Simulation summary

Q: What does r2SCAN+D3(BJ) give for a 2D sheet of BiSbTe3 (remark: doubtful)?
A: The electron affinity χ is 4.14 eV.

Task: estimate the HSEsol result for a 2D sheet of Al2SeS (bilayer, 0° twist, Se at the hollow site) (remark: doubtful).
Answer: electron affinity χ 4.01 eV

Q: What does r2SCAN+D3(BJ) give for a 2D sheet of SnZnTe2 (2L, parallel, top-layer Te over bottom-layer Zn) (remark: doubtful)?
A: The electron affinity χ is 5.59 eV.

Task: estimate the rev-vdW-DF2 result for a 2D sheet of WSeTe (bilayer, 0° twist, Te at the hollow site) (remark: doubtful).
Answer: electron affinity χ 4.58 eV

Task: estimate the DFT-LDA result for a 2D sheet of In2SeS (bilayer, 0° twist, Se at the hollow site) (remark: doubtful).
Answer: electron affinity χ 5.17 eV

Q: What does HSE give for a 2D sheet of GeBrI (2L, parallel, top-layer I over bottom-layer Ge) (remark: doubtful)?
A: The electron affinity χ is 4.22 eV.

Q: What does DFT-LDA give for a 2D sheet of ZrS2 (zirconium(IV) sulfide) (180°-twisted bilayer with S directly above non-interfacial S) (remark: doubtful)?
A: The electron affinity χ is 5.55 eV.

Q: What does PBE0@PBE give for a sheet of SnSSe (two layers, parallel, Se over Sn) (remark: doubtful)?
A: The electron affinity χ is 5.22 eV.

Q: What does HSEsol give for a 2D sheet of MoSTe (180°-twisted bilayer, S-on-Mo stacking) (remark: doubtful)?
A: The electron affinity χ is 3.27 eV.

Q: What does r2SCAN+D3(BJ)+SOC give for a sheet of PtS2 (two layers, turned 180°, S over a deeper S) (remark: doubtful)?
A: The electron affinity χ is 4.67 eV.

Task: estimate the PBE+D3 result for a 2D sheet of Bi2SeTe2 (2L, parallel, top-layer Te over bottom-layer Bi).
Answer: electron affinity χ 4.50 eV

Task: estimate the r²SCAN result for a 2D sheet of InSbTe3 (remark: doubtful).
Answer: electron affinity χ 4.50 eV